Task: estimate the optB88-vdW//rev-vdW-DF2 result for CH2C(O)O adsorbed on Mo(110) (remark: the same calculation in rev-vdW-DF2 missed its lab check).
Answer: E_f [CH₄(g)/H₂O(g)/H₂(g) reference] 0.51 eV

Q: What does r²SCAN+rVV10//rev-vdW-DF2 give for the Rh(CH₂CHCH₂)₂(CH₂CHCH)/Rh(111) adsorption system (remark: the same calculation in rev-vdW-DF2 missed its lab check; the slab's lower magnetic state isn't used)?
A: The E_f [reference phases: Rh(s), CH₄(g), H₂(g)] is 7.87 eV.